Q: What does LAK on r2SCAN geometries give for a Ga atom (bonded to 4 O; 3.84 Å from the defect) at interstitial H (charge +1; as a hydroxyl; nearest metals Ga at 2.4 Å, Zn at 2.5 Å, In at 2.7 Å, Ga at 2.8 Å and In at 3.1 Å) in a-InGaZnO4 (remark: such values missed their lab check; a learned potential made the glass)?
A: The quadrupole coupling C_Q of ⁷¹Ga is -16.5 MHz.